Computed values

reaction Ni(iPr-dad)2(g) + 4 SiH2I2(g) → NiSi2(s) + iPr-dad(g) + 2 SiI4(g) + CH3CHCH2(g) + CH2CCH2(g) + 2 HCN(g) + 6 H2(g), iPr-dad: 1,4-diisopropyl-1,4-diazabutadiene by rev-vdW-DF2 (remark: this method missed its lab check, putting depositions too far uphill) => electronic reaction energy 5.08 eV, reaction free energy with each gas at 1 bar (200 °C) -1.19 eV, reaction free energy with each gas at 1 bar (300 °C) -2.29 eV, reaction free energy with each gas at 1 bar (400 °C) -3.41 eV
monoclinic ZrO₂ in P2₁/c, Fe_Zr, charge 0, spin 2, about C1 symmetry, nucleus: O with 1 Fe at 2.02 Å and 3 Zr at 2.19 to 2.54 Å, 2.02 Å from the atom with the most spin by HSE (remark: the ground state is unsure) => isotropic ¹⁷O hyperfine coupling a -4.87 MHz, axial ¹⁷O hyperfine coupling b (A∥ = a + 2b) 1.78 MHz, quadrupole coupling eQVzz/h of ¹⁷O -4.32 MHz, field-gradient asymmetry η 0.16, net spin on the atom (in its Voronoi cell) 0.008 electrons, net s spin on the atom (in its PAW sphere) 0.002 electrons